Calculations on ordered BaTeSe₀.₅S₀.₅ (P1, triclinic) (ε_biax = -1.2% in the (001) plane) with DFT-HSE06 yield a theoretical smallest direct gap of 1.573 eV, an energy relative to the unstrained cell of 1.752 meV/atom and a mean in-plane stress, positive in tension of -0.643 GPa. Calculations on Sr2PbO4-type dicadmium stannate (ε_biax = +1.2% in the (100) plane) with DFT-HSE06 yield a theoretical band gap of 2.0 eV. Calculations on O3-NaCoO2 (R-3m) (-1% biaxial strain in the (0001) plane) with AM05+U yield a volume of 9 Å³ per atom. With DFT-r2SCAN, we obtain for MnNbVO6 (P1) (on the lattice of CuNbVO6) a theoretical band gap of 0.3 eV. Calculations on NaLuAs₂O₆ (R3, rhombohedral) with GAM (remark: doubtful: it includes the strain energy of another functional's geometry) yield an energy of formation of -1.6 eV per atom. Calculations on PtPdCuSn (I-4m2) with DFT-r2SCAN yield a resistivity at 300 K of 8 μΩ cm. With LAK, we obtain for the cadmium lead fluoride CdPbF₆ (R3̄, rhombohedral) a theoretical band gap of 3.1 eV. Calculations on Sc₂SbSe (R3̄m, rhombohedral) with DFT-r2SCAN yield a resistivity at 300 K of 32 μΩ cm.